Crystal, Symmetry, System, Theory, Remark, Result
Sr2CuO2F, R-3m, -, HSE06+BSE, -, binding energy of the first direct exciton 1.574 eV; lowest dipole-allowed exciton energy 2.858 eV
AsNa3Sb2Sr3, P-62m, at 1.5 GPa, vdW-DF2, without LO-TO splitting, maximum zone-center phonon frequency (no LO-TO splitting) 197 cm^-1
AuMgZn2, I4/mmm, -, HSE06, -, bulk modulus B 86 GPa
Cl2HK3, P-3m1, +1.5% uniaxial strain along [11-20], PBEsol, -, ε_s 6
In2O5SeSr3, P4/mmm, on the lattice of Ba3In2O5Se, HSE06, without LO-TO splitting, maximum zone-center phonon frequency (no LO-TO splitting) 657 cm^-1
F6InNaSn, P312, -, PBEsol, -, theoretical smallest direct gap 3.004 eV
ordered WTe1.25Se0.75, Cm, -, r2SCAN+rVV10+SOC, doubtful: it includes the strain energy of another functional's geometry, E_form -0.2 eV per atom
CdPb3S5Sn, R3m, -, r2SCAN, -, directional harmonic mean hole mass ⟨1/m_h*⟩⁻¹ 0.267 m0
Ag2CdS3SeSi, Cm, -, r2SCAN, without LO-TO splitting, maximum zone-center phonon frequency (no LO-TO splitting) 499 cm^-1
AgCd2AlTe4, I-42m, at 6 GPa, PBEsol, -, volume per atom 29 A^3/atom
Se5SnZn4, Imm2, +1% biaxial strain in the (001) plane, PBEsol, without LO-TO splitting, maximum zone-center phonon frequency (no LO-TO splitting) 223 cm^-1
CaCu2SiS4, I-42m, on the lattice of SrCu2SiS4, mBJ, -, theoretical smallest direct gap 1.855 eV